Simulation summary

V3Cr5 in P4/mmm was studied in DFT (r2SCAN), where its net moment equals 0.1 μB per atom. Sr₂YSnO₆ in No. 14 was studied in DFT (r2SCAN), where its net moment equals 0.1 μB per atom. MgZnMoO₄ in No. 74 was studied in r2SCAN+U, where its net moment equals 0.0 μB per atom. RbBiMnI₆ in No. 149 was studied in r2SCAN+U+rVV10, where its net moment equals 0.0 μB per atom.